PBEsol+SOC predicts that Al3Co4GaGe4 in I4mm, tetragonal has a computed energy band gap of 0.00 eV. DFT-HSE06 gives F4InLu3O4 in P1, triclinic a computed energy band gap of 4.70 eV. DFT-r2SCAN predicts that HgSe2Zn in P-4m2, tetragonal has a computed energy band gap of 0.35 eV. evGW@r2SCAN predicts that BrH3Si in Cmc21, orthorhombic has a computed energy band gap of 8.82 eV. r2SCAN+rVV10 predicts that CrMo2Ta3 in P4/mmm, tetragonal (at the lattice parameters of Ta3WMo2) has a computed energy band gap of 0.00 eV. DFT-PBEsol predicts that Hg3STe3Zn in R3m, rhombohedral (ε_biax = +1.2% in the (11-20) plane) has a computed energy band gap of 0.00 eV. DFT-r2SCAN gives Cu5Mg in R32, rhombohedral a computed energy band gap of 0.00 eV. WC gives elpasolite Cs2F6InK in Fm-3m, cubic a computed energy band gap of 5.62 eV. DFT (LDA) gives S3SeTeZn5 in R3m, rhombohedral (ε_biax = +1.5% in the (10-10) plane) a computed energy band gap of 0.00 eV. DFT (LDA) predicts that Al2Si2Y in C2/m, monoclinic has a computed energy band gap of 0.00 eV. When Al2Si2Y (CaAl2Si2 type, P-3m1) is measured, the band gap is 0 eV (a metal, no gap). r2SCAN+SOC gives La2Zr2BiPb in Imma a computed energy band gap of 0.00 eV. HSEsol+SOC predicts that Ba2Zn3 in P-3m1, trigonal has a computed energy band gap of 0.00 eV.